crystal	space group	system	functional	remark	result
4H-SiC	-	Cr-for-Si substitution, 4H polytype, 1×10²⁰ cm⁻³ neutral defects on hexagonal Si sites, 2 unpaired electrons each, orientational average	r²SCAN + T-matrix and Boltzmann transport	this method missed its lab check; leaves out scattering by the defect's spin or reorientation	κL (300 K, boundary MFP 20 nm) 26.0 W m⁻¹ K⁻¹; κL (300 K, boundary MFP 100 nm) 58.0 W m⁻¹ K⁻¹; κL (300 K, boundary MFP 1000 nm) 118 W m⁻¹ K⁻¹
Ni	Fm-3m	O trapped at a vacancy, ferromagnetic, O next to 4 Ni	PBEsol on rescaled RPBE geometries	not checked against measurements	vacancy trapping energy of interstitial oxygen neglecting zero-point energy (positive when trapping is favorable) 1.29 eV; E_bind of the O interstitial to the vacancy (positive if bound, ZPVE calculated with RPBE) 1.32 eV
clean W(110) surface	-	reaction C6H6N* + H2 → aniline + H* at a full inhibitor layer of aniline (bound by aniline → C6H6N* + ½ H2; 2.0 per nm²), supercell area 1.48 nm², p_gas = 10 Pa	transition-state theory on r²SCAN+rVV10	this method missed its lab check on layers' densities and losses; a barrierless path may exist; includes a rearrangement of the surface; the adsorbed molecule has a nearly broken bond; the saddle covers only part of the step	Arrhenius activation energy at 250 °C, relative to the adsorbed state 0.17 eV; log10(ν / s⁻¹) of the reaction out of the adsorbed state at 250 °C 12.9; log10 k_fwd (k_fwd in s⁻¹, adsorbed reactant) at 250 °C 11.3
β-Si3N4	-	C-vacancy pair (C_Si–V_N), charge +1, on the N site with 3 Si at 1.73 Å, atom: C with 3 N at 1.38 to 1.40 Å, part of the defect	HSE06 ΔSCF on r²SCAN geometries	such values missed their lab check	C 1s BE shift referenced to the carbon-on-silicon defect with charge 0 0.19 eV
polar orthorhombic (Pca21) HfO2 with La on 3.12% of the cation sites, Sc on 3.12% of the cation sites and compensating vacancies on 1.56% of the O sites	-	stress-free, one quasi-random Hf30LaScO63 cell, uniform polarization reversal with the polar and spacer layers swapping roles	HSE06 on r²SCAN+rVV10 geometries	not checked against measurements; may be too low, as this method's own top may lie elsewhere; another path to the same state is lower	ferroelectric switching barrier 49.5 meV per formula unit
formation of NH2* and adsorbed atomic carbon from CNH2* on silicon-terminated IrSi(011) in the b < a < c cell setting	-	-	r²SCAN+rVV10//rev-vdW-DF2	the same calculation in rev-vdW-DF2 missed its lab check	intrinsic activation energy of the surface step, from the adsorbed reactant 1.35 eV
β-Ga2O3	C2/m	C on O's site next to C on O's site, charge -1, spin 1/2, on the O site with 3 Ga at a mean 1.87 Å and the O site with 3 Ga at a mean 1.87 Å, about C2h symmetry, nucleus: O with 3 Ga at 1.83 to 1.96 Å, 3.18 Å from the atom with the most spin, mean of 4 alike	HSE06	-	¹⁷O isotropic hyperfine coupling constant -0.68 MHz; b(¹⁷O) in A∥ = a + 2b -0.95 MHz; ¹⁷O quadrupole coupling constant 5.03 MHz; EFG asymmetry parameter η 0.45; ∫(ρ↑ − ρ↓) dV over the atom's Voronoi cell 0.005 electrons; site-projected net spin of p character (PAW sphere) 0.004 electrons
monoclinic ZrO2(001) with a bridging hydroxyl coverage of 7.5 OH/nm²	-	reaction O-H* + Ti(OiPr)4 → O-Ti(OiPr)3* + iPrOH (first ligand exchange), A = 1.07 nm² per surface cell	r²SCAN+rVV10	this method missed its lab check on barriers; crowded by its periodic images	Ea (relative to the adsorbed state) 0.19 eV; ETS relative to separated reactants -2.26 eV; Ea,rev (from adsorbed products) 0.00 eV
amorphous SiO2 on rutile SnO2(101)	-	O atom (bonded to 3 Sn at 2.06 to 2.07 Å; 5.8 Å into the rutile SnO2 from the interface) in a stack	HSE06 ΔSCF	atoms' shifts narrowly missed their lab check; one small model of the interface	core-level O 1s binding-energy shift (relative to the mean line inside the rutile SnO2) 0.03 eV
reaction Mo(EtCp)* → Mo(cyclo[C(CH2CH2)CHCHCHCH])* + H* on Mo(110)	-	-	optB88-vdW//rev-vdW-DF2	this method puts whole depositions too far uphill	ΔEr (each adsorbed species calculated separately) -0.29 eV
zincblende Al0.75Sc0.25N with 16.7% La cation substitution	-	σ = 0, single SQS configuration, Al28Sc12La8N48	r²SCAN+rVV10	-	effective coordination number of N 3.4; average bond length of N 1.977 Å
Nb5Se4	I4/m	r2SCAN structure	r²SCAN	-	product of bulk resistivity and electron mean free path for current along a, with constant mean free path 25.9 ×10⁻¹⁶ Ω m²; (ρ₀λ)_c, constant mean free path 14.6 ×10⁻¹⁶ Ω m²; resistivity times electron mean free path (same λ for all states, from the directional mean of the conductivity) 20.6 ×10⁻¹⁶ Ω m²
OH-terminated amorphous SiO2 (4.1 OH nm⁻²)	-	etch step (*O)SiF3 + NH3(g) → *OH + SiF3(NH2)(g) (NH3 breaking the last Si-O back bond; once the site has reacted with 2 HF), Si site, reactant r(Si-F) = 1.56, 1.57, 1.57 Å and r(Si-O) = 1.60 Å, rupture of the 1.60 Å bond, A_cell = 1.45 nm²	HSE06-D3(BJ)//r²SCAN+rVV10 with a ωB97M-V cluster correction	not checked against measurements; one patch of a glass that a learned potential made; one site of one small amorphous model; the surface is metastable, as it has a lower form	ΔE_ads prior to reaction (< 0 when bound) -0.92 eV; overall reaction energy (isolated reactants to isolated products) 0.54 eV; adsorbed product complex energy with respect to the isolated reactants 0.05 eV; desorption energy of the gas-phase product 0.49 eV
amorphous mixed oxide of indium, gallium and zinc in the atomic proportions 1:1:4	-	O atom (neighbours Zn at 1.93 Å (which has 4 O), Zn at 1.96 Å (4 O), Zn at 1.97 Å (4 O), Zn at 2.03 Å (4 O)), no defects, quench no. 4, restructured to lower energy, spectral broadening 1 eV, energy calibration based on the experimental peak position of ZnO	r²SCAN with a full core hole	not checked against measurements; a learned potential made the glass	O K-edge absorption intensity at the top of peak 1 of 3 (as a cross section) 1.21 Mb; σ_peak (O K-edge, 2nd of 3 peaks) 0.53 Mb; O K-edge absorption cross section at the 3rd of 3 peaks 0.39 Mb
coincidence interface of Ru(0001) with Ta-terminated WC-type TaN(0001)	-	16:13 coincidence cell, rotation angle 13.9°, TaN strained by 2.2% and 2.2%	r²SCAN	an idealized interface	shortest Ru-N distance across the interface 3.73 Å; shortest Ru-Ta distance across the interface 2.50 Å
a-InGaZnO4	-	O atom (bonded to 1 In, 1 Ga and 1 Zn; 3.54 Å from the defect) at an O vacancy holding two H (charge +2; as one H on metal and a hydroxyl; the missing O was bonded to 2 Ga and 1 Zn; nearest metals Ga at 2.0 Å, Zn at 2.1 Å, Ga at 2.5 Å, Ga at 3.1 Å and In at 3.4 Å)	HSE06 on r²SCAN geometries	such values missed their lab check; a learned potential made the glass	¹⁷O quadrupole coupling C_Q (eQV_zz/h) 5.64 MHz
the Ti-terminated rock-salt TiN(111) / bcc Mo(110) junction	-	listed from the bottom up, matched at 9:10 surface cells, strained by up to 0.7%, close-packed rows parallel	r²SCAN	an idealized interface	area-normalized net Bader charge of the bottom TiN slab 6.1 e/nm²; net sheet charge density of the upper Mo (Bader partitioning) -6.1 e/nm²
polar Pca2₁ phase of HfO2 with 6.25 cat.% Al and compensating vacancies on 1.56% of O sites	-	lattice-matched to the polar phase's (001) plane under -2% biaxial strain, own minimum-energy orientation, cation disorder from a single Hf30Al2O63 SQS	r²SCAN+rVV10	not checked against measurements	smallest pseudocubic lattice constant 4.898 Å; intermediate edge length of the pseudocubic cell 5.118 Å; max(apc, bpc, cpc) 5.239 Å
second transition state in the aqueous oxidation of the Ge-Si bond of Ge(OSiH3)2(SiH3)-SiH3 (a cluster model of SiGe under its native oxide) by peracetic acid	-	3 further explicit waters, etchant at 1 mol/L, multistep oxidation; at this point: Si-O forms and Ge-O breaks	ωB97M-V/SMD//B3LYP-D4	-	WBI(Ge–Si_leaving) 0.90; intrinsic atomic orbital (IAO) charge on the Ge center 0.82 e; charge of the departing Si atom in the intrinsic atomic orbital basis 0.51 e
tetragonal MgY2Ge2	P4/mbm, #127	r²SCAN geometry	r²SCAN with spin–orbit coupling	-	ballistic-limit conductance per cross-sectional area, current crossing the (001) plane 0.260 ×10¹⁵ S/m²; ballistic-limit conductance per cross-sectional area, current crossing the (100) plane 0.172 ×10¹⁵ S/m²; ballistic-limit conductance per cross-sectional area, current crossing the (110) plane 0.163 ×10¹⁵ S/m²; ballistic-limit conductance per cross-sectional area, current crossing the (101) plane 0.250 ×10¹⁵ S/m²; ballistic-limit conductance per cross-sectional area, current crossing the (111) plane 0.240 ×10¹⁵ S/m²
Cl2 adsorbate on a hydroxylated monoclinic HfO2(-111) surface with terminal and bridging OH coverages of 2.3 and 2.3 per nm², respectively	-	intact molecule, surface coverage 0.76 nm^-2	rev-vdW-DF2//r²SCAN+rVV10	not checked against measurements	adsorption energy (negative if bound) -0.68 eV
gas-phase protolysis TiCpCl3 + HCOOH → Ti(HCOO)CpCl2 + HCl	-	-	ωB97M-V//ωB97X-D3(BJ)	this method missed its lab check on activation energies	enthalpy of activation at 298 K (singlet pathway, from separated reactants) 24.9 kJ/mol
alpha-Al2O3	-	Si-for-Al substitution, defect charge of -1	HSE06	-	separation between silicon and its 4th closest neighboring oxygen atom 2.38 Å; spring constant along the line from silicon to the 4th closest oxygen atom 1.1 eV/Å²; separation between silicon and its 5th closest neighboring oxygen atom 2.40 Å; spring constant along the line from silicon to the 5th closest oxygen atom 0.6 eV/Å²; separation between silicon and its 6th closest neighboring oxygen atom 2.43 Å; spring constant along the line from silicon to the 6th closest oxygen atom 1.2 eV/Å²
non-polar Pbcn phase of HfO2 with 6.25% of the cations replaced by Fe and 1.56% of the O sites vacant for charge compensation	-	σ = 0, single SQS configuration, Hf30Fe2O63	r²SCAN+rVV10	not checked against measurements	smallest pseudocubic lattice constant 4.898 Å; intermediate edge length of the pseudocubic cell 5.191 Å; max(apc, bpc, cpc) 5.686 Å
Ga/Nb co-substituted Hf0.5Zr0.5O2 (monoclinic, P21/c) with cation fractions of 12.5% and 12.5%, respectively	-	σ = 0, single SQS configuration, Hf12Zr12Ga4Nb4O64	r²SCAN	not checked against measurements	ΔE vs. Pca2_1 -50.4 meV per formula unit
indium-doped tetragonal Hf0.5Zr0.5O2 (space group P42/nmc) with In on 12.5% of its cation sites and compensating vacancies on 3.12% of its O sites	-	σ = 0, single SQS configuration, Hf14Zr14In4O62	PBEsol	not checked against measurements; the cell is held, and may deform if free	average ion-clamped dielectric constant ε∞ 5.31
the aqueous oxidation of the Ge-Ge bond of GeH(GeH3)(OH)-GeH3 (a cluster model of germanium) by H2O2	-	3 further explicit waters, etchant at 1 mol/L, an alternative to the lowest path found, one-step oxidation	PBE0-D3(BJ)/SMD//B3LYP-D4	this method missed its lab check; ωB97M-V's barriers for Ge and SiGe are far above those from measured etch rates	free energy of activation ΔG_act (25 °C, max. rise from reactants or any prior minimum) 137.2 kJ/mol
5-atom palladium cluster on the (0001) surface of cobalt	-	lowest-energy structure found, unreacted with the surface	r²SCAN+rVV10	this method missed its lab check; a larger cell may hold a lower, longer shape; this method wrongly makes the bulk metal magnetic	formation energy per metal atom (reference: bulk metal) 0.20 eV
Ru(dmbd)(CO)3 adsorbed on Ru(0001) precovered with 7.5 O per nm²	-	1.59 nm² cell, dmbd: 2,3-dimethylbutadiene	r²SCAN+rVV10//rev-vdW-DF2	the same calculation in rev-vdW-DF2 missed its lab check on clean surfaces; an adsorbed state may be short-lived; a ligand is bound by another atom than usual	ΔE_ads relative to the clean surface (positive = weaker adsorption) 1.41 eV
gaseous BiCl	-	-	ωB97M-V//PBE0-D3(BJ)	spin-orbit coupling is treated only roughly	ground-state multiplicity 3
Si(111) with one H bonded to every outermost Si atom	-	surface area of 1.15 nm² per cell	r²SCAN+rVV10	-	energy of the highest occupied electronic state in the slab's upper half, with the vacuum level at zero -4.92 eV; conduction band minimum of the slab's upper half relative to vacuum -3.63 eV
bare MgO(100)	-	reaction Mg* + HCOOH(g) → Mg(HCOO)* + H* (on O) at a top Mg atom (originally bonded to 5 O), 1.41 nm² cell	RPBE//r²SCAN+rVV10	not checked against measurements	reaction energy ΔE for taking up the ligand -0.78 eV